| formula | method | log10 of the forward rate constant in s⁻¹ at 200 °C | log10 of the forward rate constant in s⁻¹ at 300 °C | log10 of the forward rate constant in s⁻¹ at 400 °C |
|---|---|---|---|---|
| SiClOH* dissociation to OH* + SiCl* on Si-terminated WSi₂(112) (tetragonal phase) | harmonic transition-state theory on RPBE//rev-vdW-DF2 | 7.9 | 8.7 | 9.3 |